formula  space group  case  theory  remark  result  experiment
FeMo3  Fm-3m  -  PBEsol  -  density of states within about 0.4 eV of the Fermi energy 0.937 states/eV per atom; spin polarization P close to the Fermi level 26.63 %; largest atomic spin magnetic moment 1.924 Bohr magnetons; mixing enthalpy (reference states: Mo and Fe, both in space group Im-3m) 145.5 meV atom⁻¹  -
HfSnSe4  C2/m  -  PBE+D3(BJ)  -  mean layer spacing 6.018 Å  -
ZrVSi (100) surface  P4/nmm  t_film = 5.5 Å  PET-MAD-S 1.6 (machine-learned potential)  -  surface energy γ 2.55 J/m²  -
VGeSn (010) surface  Fdd2  t_film = 11.2 Å  PBEsol  -  mean nearest-neighbour (NN) spacing 2.599 Å; slab thickness between the outermost nuclei 9.731 Å; shortest interatomic distance 2.492 Å  -
RuPtNi4Si6  I-42m  -  LDA  -  density of states within about 0.4 eV of the Fermi energy 0.477 states/eV per atom  -
Nb6CN2  P-3m1  neutral carbon self-interstitial, 36-atom supercell  PBEsol  -  greatest distance moved by any host atom 0.166 Å  -
TaCrN2  P-6  -  SevenNet-0 (machine-learned potential)  -  c44 21.97 GPa; highest zone-center phonon frequency of the computed cell 661.4 cm^-1  -
Zr3Ta2C5  C2/m  Ti substituting for Zr (site 2 of 2), 1 in 9  PBEsol  doubtful  density of states within about 0.4 eV of the Fermi energy 0.280 states/eV per atom  -
Cd3InGaGeO8  Cm  -  LDA  -  mean nearest-neighbour (NN) distance of indium for a coordination number of 6 2.151 Å; mean nearest-neighbour (NN) distance of gallium for a coordination number of 6 2.106 Å  -
ordered GaSe0.5S0.5  R3m  ultrathin sheet, 4 ML  HSE06@PBE  -  calculated minimum direct band gap 1.873 eV  -
NbP (110) surface  I41md  t_film = 5.9 Å  PBE  doubtful: it includes the strain energy of another functional's geometry  surface energy γ 2.16 J/m²  -
B1 ScN (001) surface  -  t_film = 13.6 Å  PET-OMat-S (machine-learned potential)  -  surface energy γ 1.17 J/m²  -
MgSnO2  P21/m  -  PBEsol  -  lattice parameter a 4.979 Å; lattice constant b 3.508 Å; length of lattice vector c 7.463 Å; density ρ 4.577 g/cc; mean nearest-neighbour (NN) spacing 2.036 Å; conventional-cell β 103.1 °  -
LiAgBe2P2  P4mm  -  PET-OMat-S (machine-learned potential)  -  volume 13.7 Å^3/atom  -
AuBiTe4  P2/m  (100) surface, 11.7 Å film  PBEsol  -  density of states within about 0.2 eV of the Fermi energy 0.478 states/eV per atom  -
alpha-PbO2-type TiO2 (001) surface  -  t_film = 12.2 Å  Buckingham (force field)  -  surface energy γ 1.90 J/m²  TiO2 (rutile, P42/mnm): mean surface energy 2.2 J/m² (anhydrous surface)
ordered Mg0.5Zn0.5Se (11-20) surface  R3m  t_film = 4.1 Å  PBE  -  calculated energy band gap 2.73 eV  -
Sn2SiGeO8  Pmmm  -  rigid-ion Morse (force field)  -  polycrystalline shear modulus in the Voigt-Reuss-Hill approximation 119.2 GPa; isotropic Young's modulus in the Voigt–Reuss–Hill (VRH) scheme 308.7 GPa; highest zone-center phonon frequency of the computed cell 968.9 cm^-1; polycrystalline Poisson's ratio ν (Hill average) 0.295; polycrystalline longitudinal elastic wave velocity vl 8.138 km/s; polycrystalline transverse sound velocity 4.388 km/s  -
TiMoS2Se2  P3m1  Cl substituting for S (next to 3 Mo), 1 in 8  GFN1-xTB (tight binding)  doubtful: it relaxed to a cell whose proportions differ from the given one's by over 8%  density of states within about 0.4 eV of the Fermi energy 0.356 states/eV per atom  -
HfZr4C2N3  Cm  neutral hydrogen interstitial defect, 30-atom supercell  r²SCAN+rVV10  -  density of states within about 0.4 eV of the Fermi energy 0.239 states/eV per atom  -
NbWS4  P-6m2  neutral tungsten vacancy, relative to the pure elements, supercell of 24 atoms  PBE+D3(BJ)  -  energy of formation 6.33 eV  -
In2AlAs2Sb  P3m1  (11-20) surface, 4.3 Å film  r2SCAN  -  ionisation energy 5.41 eV  -
CoNiSi4 (110) surface  I41/amd  t_film = 7.6 Å  PBEsol  -  mean nearest-neighbour (NN) spacing 2.304 Å; slab thickness between the outermost nuclei 5.778 Å; shortest interatomic distance 2.271 Å  -
ordered In0.8Ga0.2Te  R-3m  bromine atom occupying a tellurium lattice site (site 2 of 3), 6.67% Br-doped  PBE  -  lattice parameter a 4.411 Å; length of lattice vector c 53.74 Å; average distance from the dopant site to its 6 nearest neighbors 3.242 Å; change in average atomic volume 0.671 %  -